{"compound": "Y2Au2Pb", "space_group": "P42/mnm", "method": "DFT (PBEsol)", "formation energy [eV/atom]": -0.8}
{"compound": "Zr8C4O", "space_group": "P-4m2", "system": "neutral O interstitial, 26-atom cell", "method": "r²SCAN+rVV10", "density of states within about 0.4 eV of the Fermi level [states/eV per atom]": 0.470}
{"compound": "TaWReS6", "space_group": "Cm, #8", "method": "rVV10", "formation energy [eV/atom]": -0.9}
{"compound": "Co2Pt3Ni4", "space_group": "C2/m, #12", "method": "GAM", "density of states within about 0.4 eV of the Fermi level [states/eV per atom]": 1.141, "spin polarisation near the Fermi level [%]": -73.33, "largest spin moment on one atom [μB]": 2.015}